Computed values

We ran PET-OMat-S (machine-learned potential) on Al3Cu2Rh (P-3m1) (remark: without LO-TO splitting) and found that its highest phonon wavenumber at q = 0 (without LO–TO splitting) is 308 1/cm. When Fe3Pt4Ni2 (C2/m) is calculated with SevenNet-0 (machine-learned potential) (remark: without LO-TO splitting), the highest phonon wavenumber at q = 0 (without LO–TO splitting) is 212 1/cm. We ran PBEsol on As2La3S (Immm) (remark: without LO-TO splitting) and found that its highest phonon wavenumber at q = 0 (without LO–TO splitting) is 222 1/cm. We ran PBEsol on FePdPt4 (P4/mmm) (remark: without LO-TO splitting) and found that its highest phonon wavenumber at q = 0 (without LO–TO splitting) is 262 1/cm. We ran SevenNet-l3i5+D3(BJ) (machine-learned potential) on As2In5P3 (C2) (remark: without LO-TO splitting) and found that its highest phonon wavenumber at q = 0 (without LO–TO splitting) is 325 1/cm. When Ca5LaN4 (C2/m) is calculated with PET-OMat-S (machine-learned potential) (remark: without LO-TO splitting), the highest phonon wavenumber at q = 0 (without LO–TO splitting) is 448 1/cm. We ran PBEsol on Ge4LaSr (I-4m2) (remark: without LO-TO splitting) and found that its highest phonon wavenumber at q = 0 (without LO–TO splitting) is 255 1/cm. We ran PBEsol on AlCo2W (P4/mmm) (remark: without LO-TO splitting) and found that its highest phonon wavenumber at q = 0 (without LO–TO splitting) is 359 1/cm. We ran PBEsol on CaLa2Mg (P4mm) (remark: without LO-TO splitting) and found that its highest phonon wavenumber at q = 0 (without LO–TO splitting) is 194 1/cm. We ran MACE-MPA-0 (machine-learned potential) on CoRh4V4 (I4/mmm) (remark: without LO-TO splitting) and found that its highest phonon wavenumber at q = 0 (without LO–TO splitting) is 223 1/cm. We ran PET-OMAD-S (machine-learned potential) on BaPRuZn (P4/nmm) (remark: without LO-TO splitting) and found that its highest phonon wavenumber at q = 0 (without LO–TO splitting) is 380 1/cm. When Hf2S3Se3Zr (P31m) is calculated with MACE-MPA-0+D3(BJ) (machine-learned potential) (remark: without LO-TO splitting), the highest phonon wavenumber at q = 0 (without LO–TO splitting) is 306 1/cm.